Relaxed structures from a DFT study of these cases:
- a layer of atomic N on the Si/Ti-terminated C54-TiSi2(131) surface; axes a < b < c, 5.4 N atoms/nm²
- subsurface interstitial N under the Si/Ti-terminated C54-TiSi2(131) surface; axes a < b < c
- inward diffusion of N at the Si/Ti-terminated C54-TiSi2(131) surface; axes a < b < c
- outward diffusion of N at the Si/Ti-terminated C54-TiSi2(131) surface; axes a < b < c
- the transition state for diffusion of N into the Si/Ti-terminated C54-TiSi2(131) surface; axes a < b < c

They can include metastable forms, forms that only their symmetry keeps from distorting, and reference structures, such as a clean host or a free molecule. Many lattices were held, and may come from another functional. Learned potentials proposed many of the starting structures, and made any amorphous part.

A slab (4 N, 40 Si and 20 Ti atoms), relaxed in rev-vdW-DF2 with the first 18 atoms held:
64
Lattice="8.3057 0 0 -4.139 8.8658 0 0 0 23.3" pbc="T T F"
Si -1.577 3.965 5.5
Si 1.216 3.954 5.54
Ti 3.972 3.96 5.52
Ti -2.25 8.393 5.52
Si 0.507 8.398 5.5
Si 3.299 8.387 5.54
Si 0.493 1.588 6.075
Si 3.285 1.577 6.115
Ti 6.042 1.582 6.095
Ti -0.18 6.015 6.095
Si 2.576 6.021 6.075
Si 5.368 6.01 6.115
Ti -0.194 3.316 7.821
Si 2.562 3.321 7.801
Si 5.355 3.31 7.841
Si -0.868 7.743 7.841
Ti 1.889 7.749 7.821
Si 4.646 7.754 7.801
Si 4.611 0.958 8.324
Si -1.611 5.391 8.324
Ti 1.863 0.942 8.365
Si 7.421 0.932 8.377
Si 1.199 5.364 8.377
Ti 3.947 5.375 8.365
Si 1.192 2.66 10.142
Ti 3.944 2.679 10.106
Si 6.704 2.666 10.075
Ti -2.279 7.112 10.106
Si 0.482 7.099 10.075
Si 3.276 7.093 10.142
Si 0.464 0.305 10.671
Si 3.253 0.3 10.681
Ti 6.011 0.29 10.685
Ti -0.211 4.723 10.685
Si 2.547 4.738 10.671
Si 5.336 4.733 10.681
Ti -0.196 2.022 12.445
Si 5.355 2.035 12.406
Si 2.557 2.05 12.403
Si -0.867 6.467 12.406
Ti 1.887 6.455 12.446
Si 4.641 6.483 12.403
Si -1.614 4.094 12.864
Si 0.469 8.527 12.864
Si 1.204 4.064 12.974
Ti 3.96 4.114 13.034
Ti -2.262 8.547 13.034
Si 3.287 8.497 12.974
Si 6.666 1.411 14.557
Si 0.444 5.844 14.556
Ti 3.967 1.277 14.73
Ti -2.255 5.71 14.73
Si 0.929 1.265 14.899
Si 3.013 5.697 14.899
Ti -0.357 3.535 15.293
Ti 1.726 7.967 15.293
Si 5.2 3.342 15.354
Si -1.023 7.775 15.354
Si 2.73 3.475 15.547
Si -3.492 7.908 15.547
N 1.293 2.606 15.996
N 3.377 7.039 15.996
N -1.941 4.379 16.118
N 0.142 8.812 16.118

A slab (4 N, 40 Si and 20 Ti atoms), relaxed in rev-vdW-DF2 with the first 18 atoms held:
64
Lattice="8.3057 0 0 -4.139 8.8658 0 0 0 23.3" pbc="T T F"
Si -1.577 3.965 5.5
Si 1.216 3.954 5.54
Ti 3.972 3.96 5.52
Ti -2.25 8.393 5.52
Si 0.507 8.398 5.5
Si 3.299 8.387 5.54
Si 0.493 1.588 6.075
Si 3.285 1.577 6.115
Ti 6.042 1.582 6.095
Ti -0.18 6.015 6.095
Si 2.576 6.021 6.075
Si 5.368 6.01 6.115
Ti -0.194 3.316 7.821
Si 2.562 3.321 7.801
Si 5.355 3.31 7.841
Si -0.868 7.743 7.841
Ti 1.889 7.749 7.821
Si 4.646 7.754 7.801
Si 4.61 0.957 8.317
Si -1.614 5.392 8.327
Ti 1.865 0.942 8.353
Si 7.422 0.933 8.376
Si 1.201 5.362 8.382
Ti 3.948 5.375 8.382
Si 1.184 2.666 10.123
Ti 3.943 2.68 10.094
Si 6.696 2.673 10.071
Ti -2.275 7.098 10.127
Si 0.484 7.093 10.082
Si 3.28 7.087 10.16
Si 0.471 0.301 10.643
Si 3.257 0.297 10.652
Ti 6.012 0.294 10.673
Ti -0.225 4.722 10.687
Si 2.545 4.739 10.681
Si 5.327 4.733 10.714
Si 2.561 2.052 12.313
Ti -0.202 2.023 12.397
Si 5.35 2.054 12.385
Si -0.869 6.471 12.417
Ti 1.859 6.451 12.452
Si 4.646 6.479 12.504
Si 0.464 8.545 12.846
Si -1.599 4.098 12.921
Si 3.278 8.511 12.932
Si 1.25 4.019 13.05
Ti -2.257 8.563 13.001
Ti 3.95 4.118 13.075
Si 6.641 1.431 14.496
Si 0.411 5.847 14.543
Si 1.069 1.404 14.724
Ti 3.892 1.355 14.7
Si 3.061 5.761 14.829
Ti -2.212 5.64 14.904
Ti 1.673 7.978 15.25
Ti -0.329 3.496 15.28
Si -0.903 7.859 15.277
Si 5.155 3.304 15.354
Si 2.437 3.453 15.375
Si -3.592 8.083 15.574
N 3.329 7.135 15.914
N 4.349 0.062 16.083
N -1.921 4.188 16.171
N -2.234 7.228 16.165

A slab (4 N, 40 Si and 20 Ti atoms), relaxed in rev-vdW-DF2 with the first 18 atoms held:
64
Lattice="8.3057 0 0 -4.139 8.8658 0 0 0 23.3" pbc="T T F"
Si -1.577 3.965 5.5
Si 1.216 3.954 5.54
Ti 3.972 3.96 5.52
Ti -2.25 8.393 5.52
Si 0.507 8.398 5.5
Si 3.299 8.387 5.54
Si 0.493 1.588 6.075
Si 3.285 1.577 6.115
Ti 6.042 1.582 6.095
Ti -0.18 6.015 6.095
Si 2.576 6.021 6.075
Si 5.368 6.01 6.115
Ti -0.194 3.316 7.821
Si 2.562 3.321 7.801
Si 5.355 3.31 7.841
Si -0.868 7.743 7.841
Ti 1.889 7.749 7.821
Si 4.646 7.754 7.801
Si 4.615 0.957 8.323
Si -1.613 5.39 8.325
Ti 1.862 0.944 8.354
Si 7.422 0.93 8.37
Si 1.203 5.361 8.383
Ti 3.95 5.373 8.382
Si 1.18 2.664 10.121
Ti 3.948 2.682 10.099
Si 6.707 2.665 10.071
Ti -2.272 7.098 10.115
Si 0.491 7.094 10.088
Si 3.273 7.092 10.151
Si 0.463 0.294 10.649
Si 3.266 0.289 10.656
Ti 6.014 0.29 10.698
Ti -0.217 4.726 10.693
Si 2.549 4.739 10.697
Si 5.343 4.728 10.7
Si 2.586 2.039 12.309
Ti -0.21 2.003 12.416
Si 5.327 2.064 12.378
Si -0.883 6.465 12.449
Si 4.649 6.476 12.442
Ti 1.859 6.455 12.473
Si -1.584 4.072 12.916
Ti -2.277 8.549 12.916
Si 0.422 8.549 12.861
Si 1.257 4.016 13.04
Si 3.278 8.494 12.96
Ti 3.946 4.123 13.097
Si 0.414 5.719 14.524
Si 6.639 1.314 14.596
Si 1.183 1.456 14.597
Ti 3.871 1.293 14.768
Ti -2.212 5.655 14.768
Si 3.188 5.926 14.807
Si 5.171 3.302 15.298
Ti 1.475 7.886 15.266
Ti -0.362 3.407 15.356
Si 2.432 3.526 15.357
Si -1.669 8.037 15.501
N -0.255 1.284 15.873
N 3.289 7.304 15.943
N -0.138 8.695 16.034
N -1.957 4.282 16.117
Si -3.869 8.524 16.383

A slab (4 N, 40 Si and 20 Ti atoms), relaxed in rev-vdW-DF2 with the first 18 atoms held:
64
Lattice="8.3057 0 0 -4.139 8.8658 0 0 0 23.3" pbc="T T F"
Si -1.577 3.965 5.5
Si 1.216 3.954 5.54
Ti 3.972 3.96 5.52
Ti -2.25 8.393 5.52
Si 0.507 8.398 5.5
Si 3.299 8.387 5.54
Si 0.493 1.588 6.075
Si 3.285 1.577 6.115
Ti 6.042 1.582 6.095
Ti -0.18 6.015 6.095
Si 2.576 6.021 6.075
Si 5.368 6.01 6.115
Ti -0.194 3.316 7.821
Si 2.562 3.321 7.801
Si 5.355 3.31 7.841
Si -0.868 7.743 7.841
Ti 1.889 7.749 7.821
Si 4.646 7.754 7.801
Si 4.614 0.958 8.32
Si -1.611 5.394 8.328
Ti 1.866 0.941 8.364
Si 7.423 0.933 8.381
Si 1.204 5.362 8.38
Ti 3.949 5.374 8.374
Si 1.196 2.661 10.135
Ti 3.946 2.682 10.097
Si 6.703 2.668 10.081
Ti -2.273 7.103 10.127
Si 0.485 7.095 10.076
Si 3.274 7.094 10.138
Si 0.467 0.302 10.653
Si 3.263 0.3 10.673
Ti 6.017 0.287 10.685
Ti -0.204 4.715 10.681
Si 2.558 4.741 10.674
Si 5.338 4.729 10.706
Ti -0.198 2.006 12.44
Si 5.358 2.028 12.413
Si 2.564 2.059 12.363
Si -0.853 6.441 12.425
Ti 1.858 6.458 12.442
Si 4.648 6.472 12.481
Si -1.607 4.071 12.914
Si 0.445 8.548 12.854
Si 3.275 8.487 12.941
Si 1.207 4.051 12.96
Ti 3.971 4.109 13.043
Ti -2.245 8.525 12.962
Si 6.651 1.436 14.581
Si 0.407 5.808 14.604
Si 1.004 1.216 14.72
Ti 3.874 1.39 14.701
Ti -2.244 5.76 14.723
Si 3.01 5.767 14.811
Ti -0.146 3.402 15.21
Si 5.4 3.432 15.344
Si -0.937 7.857 15.273
Ti 1.646 7.994 15.254
N 1.656 2.503 15.73
Si 3.009 3.62 15.702
Si -3.61 8.014 15.77
N 3.278 7.107 15.948
N 4.308 0.063 16.084
N -2.218 7.109 16.203

A slab (4 N, 40 Si and 20 Ti atoms), relaxed in rev-vdW-DF2 with the first 18 atoms held:
64
Lattice="8.3057 0 0 -4.139 8.8658 0 0 0 23.3" pbc="T T F"
Si -1.577 3.965 5.5
Si 1.216 3.954 5.54
Ti 3.972 3.96 5.52
Ti -2.25 8.393 5.52
Si 0.507 8.398 5.5
Si 3.299 8.387 5.54
Si 0.493 1.588 6.075
Si 3.285 1.577 6.115
Ti 6.042 1.582 6.095
Ti -0.18 6.015 6.095
Si 2.576 6.021 6.075
Si 5.368 6.01 6.115
Ti -0.194 3.316 7.821
Si 2.562 3.321 7.801
Si 5.355 3.31 7.841
Si -0.868 7.743 7.841
Ti 1.889 7.749 7.821
Si 4.646 7.754 7.801
Ti 1.865 0.942 8.349
Si 4.616 0.96 8.316
Si -1.615 5.39 8.329
Si 7.423 0.933 8.376
Si 1.203 5.361 8.386
Ti 3.948 5.373 8.386
Si 1.192 2.665 10.115
Ti 3.954 2.683 10.099
Si 6.706 2.672 10.074
Ti -2.276 7.092 10.123
Si 0.491 7.093 10.086
Si 3.268 7.087 10.151
Si 0.459 0.295 10.637
Si 3.27 0.291 10.652
Ti 6.021 0.289 10.684
Ti -0.209 4.718 10.691
Si 2.549 4.739 10.706
Si 5.333 4.73 10.718
Si 2.578 2.067 12.3
Ti -0.203 2.013 12.406
Si 5.352 2.065 12.378
Si -0.882 6.439 12.435
Ti 1.826 6.451 12.484
Si 4.627 6.477 12.484
Si 0.424 8.556 12.836
Ti -2.249 8.543 12.886
Si 3.285 8.486 12.947
Si -1.599 4.058 12.992
Si 1.218 4.028 13.085
Ti 3.951 4.114 13.124
Si 6.765 1.298 14.614
Si 1.226 1.413 14.563
Si 0.272 5.761 14.615
Ti 3.977 1.418 14.719
Ti -2.328 5.815 14.745
Si 3.006 5.753 14.874
Ti 1.484 7.91 15.24
Ti -0.217 3.339 15.265
Si 5.435 3.435 15.309
Si -1.193 8.018 15.251
Si 2.467 3.415 15.367
N -0.056 0.984 15.891
N 4.203 0.034 16.063
N 3.073 7.079 16.071
Si 4.372 8.147 16.091
N -2.47 7.328 16.192

A slab (4 N, 40 Si and 20 Ti atoms), relaxed in rev-vdW-DF2 with the first 18 atoms held:
64
Lattice="8.3057 0 0 -4.139 8.8658 0 0 0 23.3" pbc="T T F"
Si -1.577 3.965 5.5
Si 1.216 3.954 5.54
Ti 3.972 3.96 5.52
Ti -2.25 8.393 5.52
Si 0.507 8.398 5.5
Si 3.299 8.387 5.54
Si 0.493 1.588 6.075
Si 3.285 1.577 6.115
Ti 6.042 1.582 6.095
Ti -0.18 6.015 6.095
Si 2.576 6.021 6.075
Si 5.368 6.01 6.115
Ti -0.194 3.316 7.821
Si 2.562 3.321 7.801
Si 5.355 3.31 7.841
Si -0.868 7.743 7.841
Ti 1.889 7.749 7.821
Si 4.646 7.754 7.801
Si 4.617 0.957 8.312
Si -1.617 5.395 8.32
Ti 1.867 0.941 8.359
Si 7.424 0.929 8.366
Si 1.203 5.363 8.382
Ti 3.948 5.372 8.384
Si 6.727 2.644 10.083
Si 1.189 2.654 10.136
Ti 3.949 2.671 10.1
Ti -2.29 7.1 10.148
Si 0.493 7.1 10.084
Si 3.256 7.103 10.131
Si 3.282 0.295 10.639
Si 0.456 0.299 10.67
Ti 6.02 0.287 10.695
Ti -0.208 4.72 10.678
Si 2.55 4.73 10.691
Si 5.38 4.682 10.661
Si 4.553 6.419 12.322
Ti -0.198 2.001 12.435
Si 5.377 2.045 12.426
Si 2.569 2.091 12.354
Si -0.872 6.45 12.399
Ti 1.831 6.448 12.462
Si -1.615 4.082 12.924
Ti -2.187 8.596 12.947
Si 0.455 8.561 12.898
Si 1.207 4.029 13.103
Ti 3.915 4.12 13.091
Si 3.239 8.489 13.116
N 4.726 7.549 13.897
Si 6.65 1.495 14.575
Ti -2.376 5.908 14.6
Si 0.303 5.922 14.584
Si 1.022 1.368 14.833
Ti 3.941 1.414 14.781
Si 2.868 5.712 14.991
Ti -0.3 3.534 15.249
Si 5.334 3.558 15.286
Si 2.387 3.387 15.375
Ti 1.612 8.025 15.35
Si -0.988 7.901 15.453
Si 4.575 7.967 15.709
N 3.155 7.06 16.122
N 4.282 0.114 16.187
N -2.307 7.15 16.257

A slab (4 N, 40 Si and 20 Ti atoms), relaxed in rev-vdW-DF2 with the first 18 atoms held:
64
Lattice="8.3057 0 0 -4.139 8.8658 0 0 0 23.3" pbc="T T F"
Si -1.577 3.965 5.5
Si 1.216 3.954 5.54
Ti 3.972 3.96 5.52
Ti -2.25 8.393 5.52
Si 0.507 8.398 5.5
Si 3.299 8.387 5.54
Si 0.493 1.588 6.075
Si 3.285 1.577 6.115
Ti 6.042 1.582 6.095
Ti -0.18 6.015 6.095
Si 2.576 6.021 6.075
Si 5.368 6.01 6.115
Ti -0.194 3.316 7.821
Si 2.562 3.321 7.801
Si 5.355 3.31 7.841
Si -0.868 7.743 7.841
Ti 1.889 7.749 7.821
Si 4.646 7.754 7.801
Si 4.607 0.96 8.316
Si -1.611 5.393 8.334
Ti 1.862 0.937 8.361
Si 7.424 0.932 8.372
Si 1.2 5.364 8.374
Ti 3.96 5.366 8.389
Si 1.209 2.663 10.134
Ti 3.961 2.676 10.106
Si 6.727 2.666 10.093
Ti -2.286 7.094 10.149
Si 0.457 7.1 10.078
Si 3.206 7.12 10.058
Si 0.458 0.318 10.644
Si 3.249 0.295 10.673
Ti 5.986 0.3 10.663
Ti -0.181 4.715 10.692
Si 2.576 4.741 10.694
Si 5.382 4.703 10.759
Si 4.443 6.582 12.209
Si 2.596 2.041 12.364
Si 5.392 2.035 12.417
Ti 1.791 6.477 12.413
Ti -0.143 2.004 12.455
Si -0.866 6.427 12.458
Si 0.423 8.574 12.882
Si 3.157 8.557 12.944
Si -1.529 4.039 12.975
Ti 4.049 4.116 13.037
Ti -2.28 8.523 12.985
Si 1.315 4.027 13.077
N 4.636 6.07 13.917
Si 6.683 1.468 14.597
Si 0.491 5.857 14.633
Si 1.119 1.272 14.807
Ti 3.955 1.425 14.753
Ti -2.116 5.626 14.933
Si 3.15 5.913 14.949
Ti -0.122 3.423 15.242
Si 2.602 3.616 15.305
Si -0.928 7.889 15.294
Ti 1.657 8.056 15.304
Si 5.402 3.364 15.445
Si -3.582 8.131 15.981
N 4.308 0.092 16.125
N 3.279 7.246 16.111
N -2.198 7.166 16.246

A slab (4 N, 40 Si and 20 Ti atoms), relaxed in rev-vdW-DF2 with the first 18 atoms held:
64
Lattice="8.3057 0 0 -4.139 8.8658 0 0 0 23.3" pbc="T T F"
Si -1.577 3.965 5.5
Si 1.216 3.954 5.54
Ti 3.972 3.96 5.52
Ti -2.25 8.393 5.52
Si 0.507 8.398 5.5
Si 3.299 8.387 5.54
Si 0.493 1.588 6.075
Si 3.285 1.577 6.115
Ti 6.042 1.582 6.095
Ti -0.18 6.015 6.095
Si 2.576 6.021 6.075
Si 5.368 6.01 6.115
Ti -0.194 3.316 7.821
Si 2.562 3.321 7.801
Si 5.355 3.31 7.841
Si -0.868 7.743 7.841
Ti 1.889 7.749 7.821
Si 4.646 7.754 7.801
Si 4.617 0.959 8.32
Si -1.615 5.391 8.323
Ti 1.868 0.941 8.357
Si 7.419 0.933 8.378
Si 1.201 5.364 8.382
Ti 3.948 5.376 8.383
Si 1.187 2.66 10.122
Ti 3.945 2.68 10.102
Si 6.695 2.661 10.081
Ti -2.269 7.099 10.118
Si 0.493 7.093 10.091
Si 3.277 7.086 10.158
Si 0.466 0.295 10.632
Si 3.278 0.295 10.658
Ti 6.02 0.281 10.708
Ti -0.218 4.718 10.671
Si 2.539 4.745 10.68
Si 5.325 4.736 10.708
Si 2.552 2.06 12.328
Ti -0.202 2.003 12.385
Si 5.365 2.013 12.448
Si -0.898 6.442 12.43
Ti 1.844 6.455 12.474
Si 4.656 6.478 12.494
Si -1.617 4.046 12.927
Si 0.449 8.537 12.875
Si 1.206 4.043 13.042
Ti 3.938 4.087 13.023
Ti -2.258 8.55 12.953
Si 3.279 8.49 12.981
Si 1.065 1.553 14.637
Si 0.283 5.858 14.555
Si 6.735 1.362 14.655
Ti 3.927 1.26 14.808
Ti -2.281 5.671 14.763
Si 3.095 5.695 14.757
N 2.042 0.188 14.964
Si 5.294 3.354 15.249
Ti -0.306 3.462 15.209
Si 2.5 3.417 15.335
Ti 1.704 7.893 15.312
Si -1.21 7.809 15.783
N 3.212 6.848 16.07
N 0.196 8.681 16.196
N -2.348 6.752 16.462
Si 4.465 7.354 17.189

A slab (4 N, 40 Si and 20 Ti atoms), relaxed in rev-vdW-DF2 with the first 18 atoms held:
64
Lattice="8.3057 0 0 -4.139 8.8658 0 0 0 23.3" pbc="T T F"
Si -1.577 3.965 5.5
Si 1.216 3.954 5.54
Ti 3.972 3.96 5.52
Ti -2.25 8.393 5.52
Si 0.507 8.398 5.5
Si 3.299 8.387 5.54
Si 0.493 1.588 6.075
Si 3.285 1.577 6.115
Ti 6.042 1.582 6.095
Ti -0.18 6.015 6.095
Si 2.576 6.021 6.075
Si 5.368 6.01 6.115
Ti -0.194 3.316 7.821
Si 2.562 3.321 7.801
Si 5.355 3.31 7.841
Si -0.868 7.743 7.841
Ti 1.889 7.749 7.821
Si 4.646 7.754 7.801
Si 4.599 0.973 8.314
Si -1.634 5.395 8.305
Ti 1.864 0.94 8.353
Si 7.427 0.929 8.386
Si 1.213 5.355 8.378
Ti 3.948 5.38 8.396
Si 0.48 7.318 9.935
Si 1.213 2.619 10.131
Ti 3.939 2.726 10.101
Si 6.659 2.654 10.053
Ti -2.193 7.1 10.204
Si 3.263 7.107 10.165
Ti -0.212 4.625 10.644
Si 0.464 0.295 10.674
Ti 6.013 0.347 10.728
Si 3.242 0.402 10.725
Si 5.302 4.744 10.747
Si 2.545 4.755 10.708
N -0.261 6.415 11.259
Ti -0.212 2.059 12.409
Si 2.553 2.142 12.386
Si 5.324 2.144 12.412
Ti 1.741 6.526 12.43
Si 4.628 6.549 12.54
Si -0.937 6.689 12.833
Si 0.417 8.73 12.941
Si -1.639 4.094 13.042
Si 3.221 8.564 12.98
Ti 3.913 4.192 13.124
Ti -2.34 8.683 13.081
Si 1.211 4.062 13.158
Si 6.636 1.55 14.553
Si 0.399 5.894 14.685
Si 1.048 1.481 14.807
Ti 3.925 1.498 14.822
Ti -2.252 5.82 14.792
Si 3.017 5.853 14.852
Ti -0.296 3.518 15.319
Ti 1.637 8.098 15.3
Si 2.416 3.548 15.404
Si 5.315 3.539 15.365
Si -0.952 7.967 15.394
Si -3.575 8.109 15.61
N 3.295 7.229 15.932
N 4.317 0.163 16.18
N -2.248 7.232 16.282

A slab (4 N, 40 Si and 20 Ti atoms), relaxed in rev-vdW-DF2 with the first 18 atoms held:
64
Lattice="8.3057 0 0 -4.139 8.8658 0 0 0 23.3" pbc="T T F"
Si -1.577 3.965 5.5
Si 1.216 3.954 5.54
Ti 3.972 3.96 5.52
Ti -2.25 8.393 5.52
Si 0.507 8.398 5.5
Si 3.299 8.387 5.54
Si 0.493 1.588 6.075
Si 3.285 1.577 6.115
Ti 6.042 1.582 6.095
Ti -0.18 6.015 6.095
Si 2.576 6.021 6.075
Si 5.368 6.01 6.115
Ti -0.194 3.316 7.821
Si 2.562 3.321 7.801
Si 5.355 3.31 7.841
Si -0.868 7.743 7.841
Ti 1.889 7.749 7.821
Si 4.646 7.754 7.801
Si 4.604 0.958 8.336
Si -1.607 5.367 8.281
Si 7.421 0.925 8.359
Si 1.205 5.364 8.37
Ti 3.956 5.372 8.411
Ti 1.87 0.936 8.487
Si 6.673 2.727 10.072
Ti 3.948 2.774 10.09
Ti -2.263 6.995 10.107
Si 0.523 7.112 10.082
Si 1.204 2.813 10.158
Si 3.258 7.114 10.16
Si 0.235 0.581 10.589
N -2.275 8.82 10.629
Ti 6.019 0.317 10.701
Ti -0.237 4.783 10.703
Si 2.559 4.818 10.749
Si 3.502 0.498 10.831
Si 5.322 4.722 10.796
Si 5.38 2.116 12.449
Si 2.557 2.22 12.372
Ti -0.197 2.143 12.459
Si -0.846 6.492 12.502
Ti 1.868 6.538 12.5
Si 4.637 6.546 12.557
Ti -2.27 8.647 12.877
Si 0.439 8.598 12.907
Si -1.61 4.153 12.999
Si 3.288 8.6 12.961
Si 1.23 4.141 13.108
Ti 3.949 4.203 13.113
Si 6.666 1.551 14.578
Si 1.133 1.453 14.738
Si 0.411 5.93 14.657
Ti 3.971 1.497 14.774
Ti -2.217 5.843 14.775
Si 3.073 5.841 14.885
Ti -0.244 3.532 15.26
Si -0.887 7.964 15.278
Ti 1.691 8.087 15.287
Si 2.477 3.523 15.387
Si 5.33 3.555 15.352
Si -3.558 8.164 15.631
N 3.346 7.234 15.952
N 4.348 0.158 16.121
N -2.195 7.276 16.186

A slab (4 N, 40 Si and 20 Ti atoms), relaxed in rev-vdW-DF2 with the first 18 atoms held:
64
Lattice="8.3057 0 0 -4.139 8.8658 0 0 0 23.3" pbc="T T F"
Si -1.577 3.965 5.5
Si 1.216 3.954 5.54
Ti 3.972 3.96 5.52
Ti -2.25 8.393 5.52
Si 0.507 8.398 5.5
Si 3.299 8.387 5.54
Si 0.493 1.588 6.075
Si 3.285 1.577 6.115
Ti 6.042 1.582 6.095
Ti -0.18 6.015 6.095
Si 2.576 6.021 6.075
Si 5.368 6.01 6.115
Ti -0.194 3.316 7.821
Si 2.562 3.321 7.801
Si 5.355 3.31 7.841
Si -0.868 7.743 7.841
Ti 1.889 7.749 7.821
Si 4.646 7.754 7.801
Si 7.429 0.919 8.346
Si 4.604 0.971 8.344
Si -1.595 5.411 8.265
Ti 1.863 0.937 8.367
Si 1.216 5.356 8.398
Ti 3.954 5.369 8.439
Si 6.798 2.608 10.029
Si 1.187 2.654 10.134
Ti -2.307 7.087 10.133
Si 0.455 7.109 10.086
Ti 3.968 2.702 10.176
Si 3.25 7.091 10.195
Si 5.511 4.686 10.507
Si 0.45 0.295 10.67
Si 3.222 0.299 10.707
Ti 5.982 0.289 10.692
Ti -0.194 4.721 10.667
Si 2.47 4.763 10.687
N 5.123 3.711 12.006
Si 5.252 1.944 12.434
Ti -0.236 2.024 12.408
Si 2.48 2.062 12.37
Si -0.987 6.451 12.42
Ti 1.795 6.455 12.497
Si 4.551 6.543 12.555
Si -1.571 4.136 12.931
Si 0.324 8.504 12.897
Si 3.189 8.54 12.993
Ti -2.347 8.592 13.019
Si 1.137 4.042 13.148
Ti 3.743 4.2 13.31
Si 6.53 1.569 14.496
Si 0.285 5.921 14.643
Ti -2.339 5.824 14.749
Si 0.963 1.408 14.772
Ti 3.848 1.476 14.757
Si 2.877 5.853 14.994
Ti -0.397 3.51 15.276
Si -1.032 7.938 15.326
Ti 1.549 8.094 15.283
Si 5.271 3.516 15.404
Si 2.237 3.485 15.459
Si -3.68 8.107 15.671
N 3.181 7.258 16.024
N 4.214 0.149 16.126
N -2.328 7.202 16.235

A slab (4 N, 40 Si and 20 Ti atoms), relaxed in rev-vdW-DF2 with the first 18 atoms held:
64
Lattice="8.3057 0 0 -4.139 8.8658 0 0 0 23.3" pbc="T T F"
Si -1.577 3.965 5.5
Si 1.216 3.954 5.54
Ti 3.972 3.96 5.52
Ti -2.25 8.393 5.52
Si 0.507 8.398 5.5
Si 3.299 8.387 5.54
Si 0.493 1.588 6.075
Si 3.285 1.577 6.115
Ti 6.042 1.582 6.095
Ti -0.18 6.015 6.095
Si 2.576 6.021 6.075
Si 5.368 6.01 6.115
Ti -0.194 3.316 7.821
Si 2.562 3.321 7.801
Si 5.355 3.31 7.841
Si -0.868 7.743 7.841
Ti 1.889 7.749 7.821
Si 4.646 7.754 7.801
Si 4.609 0.957 8.315
Si -1.613 5.39 8.317
Ti 1.863 0.938 8.362
Si 7.422 0.931 8.374
Si 1.204 5.36 8.383
Ti 3.95 5.373 8.386
Si 1.182 2.673 10.118
Ti 3.945 2.681 10.094
Si 6.701 2.661 10.076
Ti -2.258 7.104 10.106
Si 0.502 7.086 10.1
Si 3.268 7.085 10.145
Si 0.47 0.307 10.652
Si 3.275 0.29 10.664
Ti 6.019 0.283 10.686
Ti -0.223 4.72 10.69
Si 2.536 4.745 10.686
Si 5.331 4.736 10.716
Si 2.521 2.026 12.303
Ti -0.207 2.039 12.418
Si 5.345 2 12.385
Si -0.898 6.439 12.428
Si 4.615 6.599 12.362
Ti 1.94 6.432 12.55
Si 0.445 8.504 12.883
Ti 3.933 4.032 12.983
Si -1.627 4.056 12.953
Ti -2.266 8.563 12.962
Si 3.269 8.578 13.039
Si 1.223 4.019 13.124
N 3.901 5.825 13.866
Si 6.576 1.509 14.557
Ti 3.89 1.39 14.725
Ti -2.441 5.741 14.652
Si 0.396 5.832 14.718
Si 1.019 1.343 14.752
Si -1.011 7.86 15.233
Ti -0.309 3.449 15.254
Si 2.937 5.767 15.348
Ti 1.567 8.054 15.338
Si 2.45 3.449 15.358
Si 5.264 3.442 15.393
Si -3.734 8.144 15.825
N 4.191 0.072 16.114
N -2.359 7.152 16.087
N 3.164 7.269 16.241

A slab (4 N, 40 Si and 20 Ti atoms), relaxed in rev-vdW-DF2 with the first 18 atoms held:
64
Lattice="8.3057 0 0 -4.139 8.8658 0 0 0 23.3" pbc="T T F"
Si -1.577 3.965 5.5
Si 1.216 3.954 5.54
Ti 3.972 3.96 5.52
Ti -2.25 8.393 5.52
Si 0.507 8.398 5.5
Si 3.299 8.387 5.54
Si 0.493 1.588 6.075
Si 3.285 1.577 6.115
Ti 6.042 1.582 6.095
Ti -0.18 6.015 6.095
Si 2.576 6.021 6.075
Si 5.368 6.01 6.115
Ti -0.194 3.316 7.821
Si 2.562 3.321 7.801
Si 5.355 3.31 7.841
Si -0.868 7.743 7.841
Ti 1.889 7.749 7.821
Si 4.646 7.754 7.801
Si 4.612 0.958 8.319
Si -1.619 5.394 8.322
Ti 1.866 0.942 8.363
Si 7.423 0.929 8.383
Si 1.202 5.365 8.38
Ti 3.944 5.373 8.369
Si 1.188 2.661 10.136
Ti 3.94 2.685 10.094
Si 6.702 2.666 10.084
Ti -2.276 7.103 10.122
Si 0.492 7.106 10.08
Si 3.284 7.082 10.162
Si 0.468 0.297 10.661
Si 3.262 0.299 10.668
Ti 6.024 0.286 10.697
Ti -0.211 4.728 10.673
Si 2.541 4.733 10.686
Si 5.332 4.732 10.685
Si 2.553 2.048 12.348
Ti -0.186 2.014 12.431
Si 5.327 2.063 12.372
Si -0.857 6.476 12.389
Ti 1.852 6.46 12.437
Si 4.635 6.479 12.4
Si -1.603 4.079 12.882
Si 0.451 8.549 12.869
Ti -2.256 8.544 13.002
Si 1.242 4.052 13.085
Ti 3.955 4.111 13.12
Si 3.293 8.474 13.052
Si 6.586 1.454 14.451
Si 0.462 5.848 14.628
Ti -2.183 5.809 14.682
Si 0.928 1.289 14.818
Ti 3.925 1.399 14.751
N 4.434 5.007 15.03
Ti -0.431 3.454 15.198
Si 2.231 3.328 15.334
Si -0.968 7.923 15.302
Ti 1.642 8.01 15.298
Si 5.256 3.47 15.539
Si 2.877 5.617 15.519
Si -3.674 7.998 15.77
N 4.304 0.086 16.117
N -2.244 7.148 16.204
N 3.195 7.189 16.245
